Simulation summary

1. monoclinic HfO2(001) on amorphous SiO2, O vacancy with added N (charge +3; 0.6 Å into the amorphous SiO2 from the interface; nearest its centre are N at 0.0 Å, O at 1.2 Å and Si at 1.9 Å) in a stack: PBEsol on HSE06 geometries (remark: atoms' shifts narrowly missed their lab check; one small model of the interface; includes a wider rearrangement of the stack; atoms move off their sites; the atoms were relaxed in a higher electronic state) defect-induced initial-state O 1s CLS of a single atom at 1.2 Å from the centre of the defect 3.21 eV, defect-induced initial-state Si 2p CLS of a single atom at 1.9 Å from the centre of the defect 1.25 eV, defect-induced initial-state Hf 4f CLS of a single atom at 2.4 Å from the centre of the defect 0.99 eV, defect-induced O 1s BE shift without final-state effects (one atom 2.6 Å from the defect center, lower signed value of the 2 site types there) 1.03 eV, defect-induced O 1s BE shift without final-state effects (one atom 2.6 Å from the defect center, higher signed value of the 2 site types there) 1.86 eV, defect-induced initial-state O 1s CLS of a single atom at 2.7 Å from the centre of the defect 1.82 eV
2. N-incorporated GeO2 on Ge(001), Ge dangling bond (backed by three Ge) (charge 0; spin moment 1 μB; 0.9 Å into the Ge from the interface; nearest its centre are Ge at 0.0 Å, Ge at 2.5 Å and Ge at 2.5 Å) in a stack: PBEsol on HSE06 geometries (remark: atoms' shifts narrowly missed their lab check; one small model of the interface) defect-induced initial-state O 1s binding-energy shift averaged over 2 atoms 4.1 Å from the defect center -0.01 eV